With MS1, we obtain for monoclinic Ni6Pd3Pt [Pm, #6] (remark: doubtful: it includes the strain energy of another functional's geometry) an enthalpy of mixing ΔH_mix from the Pm end members Pt2Ni3 and Pd2Ni3 of 4.252 meV atom⁻¹.